DFT results

With DFT-r2SCAN, we obtain for B19 RhMo a current spin polarization P (majority minus minority) of 0.00 %, an ωp,min over all directions of 6.55 eV, a maximum plasma frequency over all directions of 7.68 eV, a product of bulk resistivity and electron mean free path of 6.4 10⁻¹⁶ Ω m², a resistivity–mean free path product along the most favorable axis of 5.2 10⁻¹⁶ Ω m² and a ρλ figure of merit along the least favorable axis of 7.4 10⁻¹⁶ Ω m². With DFT-r2SCAN, we obtain for intermetallic LaLuIr₄ (F4̄3m) a current spin polarization P (majority minus minority) of 0.00 %, an ωp,min over all directions of 2.20 eV, a maximum plasma frequency over all directions of 2.20 eV, a product of bulk resistivity and electron mean free path of 31.0 10⁻¹⁶ Ω m², a resistivity–mean free path product along the most favorable axis of 31.0 10⁻¹⁶ Ω m² and a ρλ figure of merit along the least favorable axis of 31.0 10⁻¹⁶ Ω m². Calculations on V4Mo3Al (P4/mmm) with DFT-r2SCAN yield a current spin polarization P (majority minus minority) of 0.00 %, an ωp,min over all directions of 3.56 eV, a maximum plasma frequency over all directions of 4.81 eV, a product of bulk resistivity and electron mean free path of 13.3 10⁻¹⁶ Ω m², a resistivity–mean free path product along the most favorable axis of 10.1 10⁻¹⁶ Ω m² and a ρλ figure of merit along the least favorable axis of 15.7 10⁻¹⁶ Ω m². Calculations on Heusler Ni2TiGa (Fm-3m) with DFT-r2SCAN yield a current spin polarization P (majority minus minority) of 0.00 %, an ωp,min over all directions of 4.11 eV, a maximum plasma frequency over all directions of 4.11 eV, a product of bulk resistivity and electron mean free path of 9.4 10⁻¹⁶ Ω m², a resistivity–mean free path product along the most favorable axis of 9.4 10⁻¹⁶ Ω m² and a ρλ figure of merit along the least favorable axis of 9.4 10⁻¹⁶ Ω m². Calculations on Rh4Ga3Si (R3) with DFT-r2SCAN yield a current spin polarization P (majority minus minority) of 0.00 %, an ωp,min over all directions of 3.81 eV, a maximum plasma frequency over all directions of 3.85 eV, a product of bulk resistivity and electron mean free path of 14.3 10⁻¹⁶ Ω m², a resistivity–mean free path product along the most favorable axis of 14.2 10⁻¹⁶ Ω m² and a ρλ figure of merit along the least favorable axis of 14.4 10⁻¹⁶ Ω m². With DFT-r2SCAN, we obtain for intermetallic FeIr₈ (I4/mmm) a current spin polarization P (majority minus minority) of -11 %, an ωp,min over all directions of 5.32 eV, a maximum plasma frequency over all directions of 5.40 eV, a product of bulk resistivity and electron mean free path of 8.0 10⁻¹⁶ Ω m², a resistivity–mean free path product along the most favorable axis of 7.4 10⁻¹⁶ Ω m² and a ρλ figure of merit along the least favorable axis of 8.3 10⁻¹⁶ Ω m². Calculations on ErNiAl4 (Cmcm) with DFT-r2SCAN yield a current spin polarization P (majority minus minority) of 0.00 %, an ωp,min over all directions of 2.85 eV, a maximum plasma frequency over all directions of 5.28 eV, a product of bulk resistivity and electron mean free path of 16.5 10⁻¹⁶ Ω m², a resistivity–mean free path product along the most favorable axis of 12.1 10⁻¹⁶ Ω m² and a ρλ figure of merit along the least favorable axis of 34.7 10⁻¹⁶ Ω m². With DFT-r2SCAN, we obtain for intermetallic La₃Co₂Al₃ (Cmcm) a current spin polarization P (majority minus minority) of 79 %, an ωp,min over all directions of 1.83 eV, a maximum plasma frequency over all directions of 2.39 eV, a product of bulk resistivity and electron mean free path of 33.7 10⁻¹⁶ Ω m², a resistivity–mean free path product along the most favorable axis of 26.8 10⁻¹⁶ Ω m² and a ρλ figure of merit along the least favorable axis of 43.1 10⁻¹⁶ Ω m². With DFT-r2SCAN, we obtain for intermetallic GdHfRh₂ (P4/mmm) a current spin polarization P (majority minus minority) of 9 %, an ωp,min over all directions of 4.60 eV, a maximum plasma frequency over all directions of 5.44 eV, a product of bulk resistivity and electron mean free path of 11.1 10⁻¹⁶ Ω m², a resistivity–mean free path product along the most favorable axis of 9.7 10⁻¹⁶ Ω m² and a ρλ figure of merit along the least favorable axis of 12.0 10⁻¹⁶ Ω m². With DFT-r2SCAN, we obtain for intermetallic CaCu₂Al₃ (P6/mmm) a current spin polarization P (majority minus minority) of 0.00 %, an ωp,min over all directions of 5.36 eV, a maximum plasma frequency over all directions of 5.58 eV, a product of bulk resistivity and electron mean free path of 15.0 10⁻¹⁶ Ω m², a resistivity–mean free path product along the most favorable axis of 14.7 10⁻¹⁶ Ω m² and a ρλ figure of merit along the least favorable axis of 15.8 10⁻¹⁶ Ω m². With DFT-r2SCAN, we obtain for intermetallic LaCu₃Al₂ (Cmmm) a current spin polarization P (majority minus minority) of 0.00 %, an ωp,min over all directions of 4.60 eV, a maximum plasma frequency over all directions of 5.41 eV, a product of bulk resistivity and electron mean free path of 13.1 10⁻¹⁶ Ω m², a resistivity–mean free path product along the most favorable axis of 10.9 10⁻¹⁶ Ω m² and a ρλ figure of merit along the least favorable axis of 14.6 10⁻¹⁶ Ω m². With DFT-r2SCAN, we obtain for intermetallic Ho₂NiIn (P4/mmm) a current spin polarization P (majority minus minority) of 0.00 %, an ωp,min over all directions of 4.82 eV, a maximum plasma frequency over all directions of 4.99 eV, a product of bulk resistivity and electron mean free path of 13.4 10⁻¹⁶ Ω m², a resistivity–mean free path product along the most favorable axis of 13.1 10⁻¹⁶ Ω m² and a ρλ figure of merit along the least favorable axis of 14.0 10⁻¹⁶ Ω m². With DFT-r2SCAN, we obtain for U₂Al₃Si (uranium aluminum silicide) (R3̄m) a current spin polarization P (majority minus minority) of 0.00 %, an ωp,min over all directions of 3.05 eV, a maximum plasma frequency over all directions of 3.24 eV, a product of bulk resistivity and electron mean free path of 21.3 10⁻¹⁶ Ω m², a resistivity–mean free path product along the most favorable axis of 19.8 10⁻¹⁶ Ω m² and a ρλ figure of merit along the least favorable axis of 22.1 10⁻¹⁶ Ω m². Calculations on NdIr₃Si₂ (neodymium iridium silicide) (Imma) with DFT-r2SCAN yield a current spin polarization P (majority minus minority) of 0.00 %, an ωp,min over all directions of 2.53 eV, a maximum plasma frequency over all directions of 4.81 eV, a product of bulk resistivity and electron mean free path of 26.1 10⁻¹⁶ Ω m², a resistivity–mean free path product along the most favorable axis of 16.0 10⁻¹⁶ Ω m² and a ρλ figure of merit along the least favorable axis of 39.9 10⁻¹⁶ Ω m². Calculations on intermetallic PuCu₅Al₇ (Imm2) with DFT-r2SCAN yield a current spin polarization P (majority minus minority) of 0.00 %, an ωp,min over all directions of 2.75 eV, a maximum plasma frequency over all directions of 3.81 eV, a product of bulk resistivity and electron mean free path of 24.3 10⁻¹⁶ Ω m², a resistivity–mean free path product along the most favorable axis of 18.8 10⁻¹⁶ Ω m² and a ρλ figure of merit along the least favorable axis of 30.2 10⁻¹⁶ Ω m². Calculations on B2 AlNi with DFT-r2SCAN yield a current spin polarization P (majority minus minority) of 0.00 %, an ωp,min over all directions of 7.34 eV, a maximum plasma frequency over all directions of 7.34 eV, a product of bulk resistivity and electron mean free path of 7.3 10⁻¹⁶ Ω m², a resistivity–mean free path product along the most favorable axis of 7.3 10⁻¹⁶ Ω m² and a ρλ figure of merit along the least favorable axis of 7.3 10⁻¹⁶ Ω m². With DFT-r2SCAN, we obtain for Zr₂W₃Si₄ (zirconium tungsten silicide) (Pnma) a current spin polarization P (majority minus minority) of 0.00 %, an ωp,min over all directions of 1.91 eV, a maximum plasma frequency over all directions of 3.24 eV, a product of bulk resistivity and electron mean free path of 22.8 10⁻¹⁶ Ω m², a resistivity–mean free path product along the most favorable axis of 14.9 10⁻¹⁶ Ω m² and a ρλ figure of merit along the least favorable axis of 40.2 10⁻¹⁶ Ω m². With DFT-r2SCAN, we obtain for intermetallic Hf₂MnAl₃ (R3̄m) a current spin polarization P (majority minus minority) of 0.00 %, an ωp,min over all directions of 1.89 eV, a maximum plasma frequency over all directions of 2.80 eV, a product of bulk resistivity and electron mean free path of 23.6 10⁻¹⁶ Ω m², a resistivity–mean free path product along the most favorable axis of 16.2 10⁻¹⁶ Ω m² and a ρλ figure of merit along the least favorable axis of 30.6 10⁻¹⁶ Ω m². With DFT-r2SCAN, we obtain for intermetallic SrCo₂Al₉ (P6/mmm) a current spin polarization P (majority minus minority) of 0.00 %, an ωp,min over all directions of 2.95 eV, a maximum plasma frequency over all directions of 4.07 eV, a product of bulk resistivity and electron mean free path of 33.7 10⁻¹⁶ Ω m², a resistivity–mean free path product along the most favorable axis of 23.6 10⁻¹⁶ Ω m² and a ρλ figure of merit along the least favorable axis of 43.0 10⁻¹⁶ Ω m². With DFT-r2SCAN, we obtain for CeCuAl (P-62m) a current spin polarization P (majority minus minority) of -44 %, an ωp,min over all directions of 1.62 eV, a maximum plasma frequency over all directions of 2.89 eV, a product of bulk resistivity and electron mean free path of 26.9 10⁻¹⁶ Ω m², a resistivity–mean free path product along the most favorable axis of 15.5 10⁻¹⁶ Ω m² and a ρλ figure of merit along the least favorable axis of 42.2 10⁻¹⁶ Ω m². With DFT-r2SCAN, we obtain for Er₂Rh₁₂Ge₇ (erbium rhodium germanide) (P6̄) a current spin polarization P (majority minus minority) of 0.00 %, an ωp,min over all directions of 1.55 eV, a maximum plasma frequency over all directions of 2.89 eV, a product of bulk resistivity and electron mean free path of 35.2 10⁻¹⁶ Ω m², a resistivity–mean free path product along the most favorable axis of 20.1 10⁻¹⁶ Ω m² and a ρλ figure of merit along the least favorable axis of 56.1 10⁻¹⁶ Ω m². Calculations on intermetallic CoIr (P6̄m2) with DFT-r2SCAN yield a current spin polarization P (majority minus minority) of 17 %, an ωp,min over all directions of 5.24 eV, a maximum plasma frequency over all directions of 6.75 eV, a product of bulk resistivity and electron mean free path of 7.3 10⁻¹⁶ Ω m², a resistivity–mean free path product along the most favorable axis of 7.3 10⁻¹⁶ Ω m² and a ρλ figure of merit along the least favorable axis of 7.3 10⁻¹⁶ Ω m². Calculations on FeAlSi (iron aluminum silicide) (I4mm) with DFT-r2SCAN yield a current spin polarization P (majority minus minority) of 0.00 %, an ωp,min over all directions of 1.47 eV, a maximum plasma frequency over all directions of 3.74 eV, a product of bulk resistivity and electron mean free path of 28.0 10⁻¹⁶ Ω m², a resistivity–mean free path product along the most favorable axis of 20.7 10⁻¹⁶ Ω m² and a ρλ figure of merit along the least favorable axis of 98.2 10⁻¹⁶ Ω m². Calculations on NiAs-type SnIr (P6₃/mmc) with DFT-r2SCAN yield a current spin polarization P (majority minus minority) of 0.00 %, an ωp,min over all directions of 5.32 eV, a maximum plasma frequency over all directions of 6.91 eV, a product of bulk resistivity and electron mean free path of 11.3 10⁻¹⁶ Ω m², a resistivity–mean free path product along the most favorable axis of 10.1 10⁻¹⁶ Ω m² and a ρλ figure of merit along the least favorable axis of 14.9 10⁻¹⁶ Ω m².